Computed values

YNiLi [Pmma], on the lattice of YNiCu; TM (remark: doubtful: the cell isn't fully relaxed); density of states within about 0.2 eV of the Fermi level: 0.702 states/eV per atom
Cu₅Al₄ [I4/mmm], -3% uniaxial strain along [100], other dimensions held; r2SCAN meta-GGA; density of states within about 0.2 eV of the Fermi level: 0.274 states/eV per atom; energy relative to the unstrained cell: 8.026 meV/atom; uniaxial stress, positive in tension: -7.083 GPa
Cs₂RbRuF₆ [I4/m]; r2SCAN meta-GGA; density of states within about 0.2 eV of the Fermi level: 0.825 states/eV per atom; spin polarisation near the Fermi level: -100 %; largest spin moment on one atom: 0.832 μB
VRe8 [I4/mmm]; r2SCAN meta-GGA; density of states within about 0.2 eV of the Fermi level: 0.882 states/eV per atom
FeMn₂Si₂ [Immm]; HSE06 hybrid DFT (remark: doubtful: it relaxed to a cell whose proportions differ from the given one's by over 8%); density of states within about 0.2 eV of the Fermi level: 0.280 states/eV per atom; spin polarisation near the Fermi level: -30.86 %; largest spin moment on one atom: 3.929 μB
NiCu₂ [Cmmm]; SCAN+rVV10; density of states within about 0.2 eV of the Fermi level: 0.656 states/eV per atom
YbPd₂Pt [P4/mmm]; r²SCAN+D3(BJ)-ATM (remark: doubtful: the average over energy may be far from the value at the Fermi level itself, and can even change the other way); density of states within about 0.2 eV of the Fermi level: 4.412 states/eV per atom
Nb₂V₃N₅ [P6̄m2]; DFT-LDA; density of states within about 0.2 eV of the Fermi level: 0.182 states/eV per atom
MnP-type PdSn, +1.6% uniaxial strain along [010], other dimensions held; DFT (PBEsol); density of states within about 0.2 eV of the Fermi level: 0.243 states/eV per atom
W₂Mo₂CrN₅ [P3m1], +1.5% uniaxial strain along [0001], other dimensions held; r2SCAN meta-GGA; density of states within about 0.2 eV of the Fermi level: 0.672 states/eV per atom; energy relative to the unstrained cell: 5.192 meV/atom; uniaxial stress, positive in tension: 11.19 GPa
CaZnSn [P6₃/mmc]; SG4; density of states within about 0.2 eV of the Fermi level: 0.232 states/eV per atom
HfZr₄CN₄ [R3m]; r2SCAN meta-GGA; density of states within about 0.2 eV of the Fermi level: 0.305 states/eV per atom
BaRh2Sn [P63/mmc], -3% biaxial strain in the (10-10) plane, other dimensions held; HSE06 hybrid DFT (remark: doubtful); density of states within about 0.2 eV of the Fermi level: 0.295 states/eV per atom
Sc₄BiS₃ [I4/mmm]; r2SCAN meta-GGA; density of states within about 0.2 eV of the Fermi level: 0.472 states/eV per atom
MoPd₅ [Cmmm]; HSE06 hybrid DFT; density of states within about 0.2 eV of the Fermi level: 0.543 states/eV per atom
ZrMn4In [F-43m], spins parallel; HSEsol; density of states within about 0.2 eV of the Fermi level: 0.356 states/eV per atom; spin polarisation near the Fermi level: 35.60 %; largest spin moment on one atom: 3.459 μB
In₄Cd₃ [R3̄m], at 4.5 GPa; revTPSS (remark: doubtful); density of states within about 0.2 eV of the Fermi level: 0.399 states/eV per atom
Sr2Au2InGa5 [C2]; GAM; density of states within about 0.2 eV of the Fermi level: 0.416 states/eV per atom
RuCuP [F-43m], on the lattice of RuPtP; DFT (PBEsol); density of states within about 0.2 eV of the Fermi level: 0.543 states/eV per atom; mean Fermi velocity: 5.762 10⁵ m/s; shear modulus (Hill average): 53.39 GPa; Young's modulus (Hill average): 142.9 GPa; elastic constant C11: 212.8 GPa; elastic constant C12: 114.2 GPa
ZrIrGa₅ [P4/mmm], -1% biaxial strain in the (001) plane; r2SCAN meta-GGA; density of states within about 0.2 eV of the Fermi level: 0.331 states/eV per atom; mean in-plane stress, positive in tension: -1.953 GPa
Sr₂InBi₅ [Cmmm], +6.75% shear strain between [100] and [010]; SOGGA11 (remark: doubtful); density of states within about 0.2 eV of the Fermi level: 0.616 states/eV per atom
HfTe3 [P4/nmm]; DFT (PBEsol) (remark: doubtful); density of states within about 0.2 eV of the Fermi level: 0.642 states/eV per atom
FeAlSe3 [Cmc21]; DFT (PBEsol); density of states within about 0.2 eV of the Fermi level: 0.393 states/eV per atom; spin polarisation near the Fermi level: -4.14 %; largest spin moment on one atom: 0.679 μB
Hf₂Ge [I4/mcm], -3% uniaxial strain along [110]; DFT (PBEsol) (remark: doubtful); density of states within about 0.2 eV of the Fermi level: 0.409 states/eV per atom
CdIn₇ [Fm3̄m]; AM05 (remark: doubtful); density of states within about 0.2 eV of the Fermi level: 0.365 states/eV per atom
CaInSn [P6₃/mmc], at 2 GPa; r²SCAN+SOC; density of states within about 0.2 eV of the Fermi level: 0.309 states/eV per atom
ZnNi₅ [Cmmm], -3% uniaxial strain along [100]; HSE06 hybrid DFT (remark: doubtful: the cells may be in different spin or electronic states, so their differences needn't come from the stated change); density of states within about 0.2 eV of the Fermi level: 0.313 states/eV per atom; spin polarisation near the Fermi level: -39.25 %; largest spin moment on one atom: 0.850 μB
Ba2WTiO6 [Fm-3m], on the lattice of Sr2WTiO6; DFT (PBEsol); density of states within about 0.2 eV of the Fermi level: 0.266 states/eV per atom
Ti₂Cr [I4/mmm], +3% biaxial strain in the (001) plane; HSE06 hybrid DFT; density of states within about 0.2 eV of the Fermi level: 0.893 states/eV per atom; mean Fermi velocity: 4.007 10⁵ m/s
Ca₂AuGe₂ [C2/m]; r2SCAN meta-GGA; density of states within about 0.2 eV of the Fermi level: 0.280 states/eV per atom
WRh₄ [I4/m]; r2SCAN meta-GGA; density of states within about 0.2 eV of the Fermi level: 1.149 states/eV per atom
GdAu₂Si₂ [P4/nmm]; BEEF-vdW; density of states within about 0.2 eV of the Fermi level: 0.564 states/eV per atom; spin polarisation near the Fermi level: -42.84 %; largest spin moment on one atom: 6.700 μB